First-principles data

* MnFeCo (I4mm): MACE-MPA-0 (machine-learned potential) bulk modulus K 94 GPa
* ZrSeTe (#156): PBE+D3(BJ) bulk modulus K 32 GPa
* Hf2N2Te (#164): GGA-PBEsol bulk modulus K 153 GPa
* HfPtSe4 (#10): PET-OMat-S+D3(BJ) (machine-learned potential) bulk modulus K 26 GPa
* Sc3YIn2Ga3As9 (P31m): MACE-MPA-0 (machine-learned potential) bulk modulus K 72 GPa
* MgZnSi2O6 (#146): SevenNet-0 (machine-learned potential) bulk modulus K 178 GPa
* Al5GaP6 (#157), cell parameters taken from Al5GaAs6: GGA-PBE bulk modulus K 47 GPa
* zinc blende GaBi: GGA-PBE bulk modulus K 37 GPa
* rock salt HfN: LAK bulk modulus K 279 GPa; vs experiment: bulk modulus 260 GPa
* Hf3Nb2N5 (#166): PET-OMat-S (machine-learned potential) bulk modulus K 262 GPa
* Pb6C5Ge (P31m): MACE-MPA-0 (machine-learned potential) bulk modulus K 69 GPa
* Fe2Co3PdNi2 (#25): EAM (force field) bulk modulus K 157 GPa
* YGa5N6 (#10): PET-OMAD-S (machine-learned potential) bulk modulus K 191 GPa
* SnSi11 (#8): GFN1-xTB (tight binding) bulk modulus K 82 GPa
* Sc2GaN3 (#139): PET-OMat-S (machine-learned potential) bulk modulus K 189 GPa
* trigonal Te (P3121): PBE+D4 bulk modulus K 38 GPa; vs experiment: bulk modulus 23 GPa (298 K, isothermal)
* Hf4ZrCN4 (#160): SevenNet-l3i5 (machine-learned potential) bulk modulus K 259 GPa
* TiMoN2 (#174): PET-OMat-S (machine-learned potential) bulk modulus K 284 GPa
* CoCu (C2/m), C2/m order: PET-OMat-S (machine-learned potential) bulk modulus K 167 GPa
* HgGeSeTe (#123): PET-OMat-S (machine-learned potential) bulk modulus K 53 GPa
* Li2Cu2SeTe (#99): PET-OMAD-S (machine-learned potential) bulk modulus K 45 GPa
* cubic BaZrO3 (#221), P = 4 GPa: MACE-MPA-0 (machine-learned potential) bulk modulus K 168 GPa
* PbGe9 (#44): GFN1-xTB (tight binding) bulk modulus K 65 GPa
* GeS2 (#137): PBE+D3(BJ) bulk modulus K 32 GPa; vs experiment: GeS2 (amorphous): bulk modulus 13.5 GPa
* ordered Cd0.2Zn0.8S (#119): Stillinger-Weber (force field) bulk modulus K 75 GPa
* As (#221): LDA bulk modulus K 94 GPa; vs experiment: As (R-3m): bulk modulus 59 GPa
* Sn (#227), P = 8 GPa: PET-MAD-S 1.6 (machine-learned potential) bulk modulus K 77 GPa; vs experiment: Sn (α (diamond cubic), Fd-3m) at ambient pressure: bulk modulus 42.6 GPa
* CoCuAg2 (#123): SevenNet-l3i5 (machine-learned potential) bulk modulus K 141 GPa
* CsSrAl7Ge (#99): PET-OMat-S (machine-learned potential) bulk modulus K 43 GPa
* NaCu2 (#227): GGA-PBEsol bulk modulus K 70 GPa
* In8P3As2Sb3 (Pm): SevenNet-0 (machine-learned potential) bulk modulus K 41 GPa
* SnGeSi4N8 (#6): GFN1-xTB (tight binding) bulk modulus K 147 GPa